Gd- and F-doped o-ZrO2 (Pca2₁), Gd on 12.5% of cation sites and F on 6.25% of anion sites (zero stress, one Zr28Gd4O60F4 SQS supercell, best unconstrained minimum-energy path found for switching 32 f.u.) was studied in HSE06 on r2SCAN+rVV10 geometries (remark: 4f levels left out), where its calculated band gap (at the transition state) equals 5.59 eV.

Within HSE06 on r2SCAN+rVV10 geometries, Ce-substituted ZnO in the rocksalt structure (cation-site occupancy: 2.08% Ce, 2.08% compensating vacancies) (cell and ions relaxed to zero stress, single Zn46CeO48 SQS cell) (remark: this method missed its lab check) is found to have a calculated band gap (counting any defect levels) of 2.86 eV.